Simulation summary

Crystal  Space group  Case  Theory  Remark  Result
zircon-type HfSiO4  -  Sb(i) diffusion, path: the lowest for long-range travel along one line, charge -1  PBEsol  a rival form or path lies close; not checked against measurements  migration volume (positive if pressure raises the barrier) 0.7 Å3; slope of migration energy vs. tensile biaxial strain in the (001) plane -118 meV/%; strain sensitivity of the diffusion (migration) barrier, ∂E_m/∂ε, uniaxial stress along [100], tension positive -56 meV/%
rhombohedral perovskite LaAlO3  -  Sb(i) diffusion, path: the lowest for long-range travel, charge +3  r2SCAN  rough, as the host's stress is far from linear; a rival form or path lies close; an unconfirmed saddle; not checked against measurements  migration volume (positive if pressure raises the barrier) 5.7 Å3; slope of migration energy vs. tensile biaxial strain in the (001) plane -110 meV/%; (∂E_m/∂ε)_min over orientations, uniaxial stress along [100], tension positive -88 meV/%; highest change in migration barrier per unit tensile strain over all orientations, uniaxial stress along [100] 38 meV/%
hexagonal GeO2  -  Zn(i) diffusion, path: the lowest for long-range travel along one line, charge +2  r2SCAN  a rival form or path lies close; not checked against measurements  migration volume (positive if pressure raises the barrier) -1.2 Å3; slope of migration energy vs. tensile biaxial strain in the (001) plane -4 meV/%; (∂E_m/∂ε)_min over orientations, uniaxial stress along [100], tension positive -16 meV/%; highest change in migration barrier per unit tensile strain over all orientations, uniaxial stress along [100] 28 meV/%
CuAu-I ordered In0.5Ga0.5As  -  S(i) diffusion, an ordered alloy, path: the lowest for long-range travel within one plane, charge 0  PBEsol  a rival form or path lies close; not checked against measurements  migration volume (positive if pressure raises the barrier) 1.1 Å3; slope of migration energy vs. tensile biaxial strain in the (001) plane -58 meV/%; min. dE_m/dε over orientations (uniaxial stress ∥ [100], tetragonal cell, tensile ε > 0) -83 meV/%; highest slope of migration energy versus tensile strain among orientations, uniaxial stress along [100] (tetragonal axes) 30 meV/%
zinc-blende GaAs  F-43m  Zn migration by the vacancy mechanism, path: the lowest for long-range travel, on Ga's site, paired with a vacancy of Ga, charge -4  HSE06  the pair may not be bound; a rival form or path lies close; the same calculation in r2SCAN missed its lab check  migration volume (positive if pressure raises the barrier) 0.0 Å3; biaxial strain sensitivity of the activation energy for migration, (001) plane, tension positive, signed minimum over orientations -54 meV/%; biaxial strain sensitivity of the activation energy for migration, (001) plane, tension positive, signed maximum over orientations 83 meV/%; (∂E_m/∂ε)_min over orientations, uniaxial stress along [110], tension positive -31 meV/%; highest change in migration barrier per unit tensile strain over all orientations, uniaxial stress along [110] 61 meV/%
BN  F-43m  O migration by the vacancy mechanism, path: the lowest for long-range travel, on N's site, paired with a vacancy of N, charge +2  r2SCAN  the pair may not be bound; a rival form or path lies close; not checked against measurements  migration volume (positive if pressure raises the barrier) 5.5 Å3; biaxial strain sensitivity of the activation energy for migration, (001) plane, tension positive, signed minimum over orientations -400 meV/%; biaxial strain sensitivity of the activation energy for migration, (001) plane, tension positive, signed maximum over orientations 26 meV/%; (∂E_m/∂ε)_min over orientations, uniaxial stress along [110], tension positive -218 meV/%; highest change in migration barrier per unit tensile strain over all orientations, uniaxial stress along [110] 155 meV/%
anatase (TiO2)  -  Ca(i) diffusion, path: the lowest for long-range travel, charge +2  r2SCAN  a rival form or path lies close; not checked against measurements  migration volume (positive if pressure raises the barrier) 3.6 Å3; slope of migration energy vs. tensile biaxial strain in the (001) plane -21 meV/%; (∂E_m/∂ε)_min over orientations, uniaxial stress along [100], tension positive -179 meV/%; highest change in migration barrier per unit tensile strain over all orientations, uniaxial stress along [100] 162 meV/%
cubic Ta  Im-3m, cubic  Zr–vacancy pair moving on the Ta sublattice, path: the lowest for long-range travel  r2SCAN  the same calculation in PBEsol missed its lab check  migration volume (positive if pressure raises the barrier) 0.6 Å3; biaxial strain sensitivity of the activation energy for migration, (110) plane, tension positive, signed minimum over orientations -20 meV/%; biaxial strain sensitivity of the activation energy for migration, (110) plane, tension positive, signed maximum over orientations 27 meV/%; (∂E_m/∂ε)_min over orientations, uniaxial stress along [100], tension positive -9 meV/%; highest change in migration barrier per unit tensile strain over all orientations, uniaxial stress along [100] 12 meV/%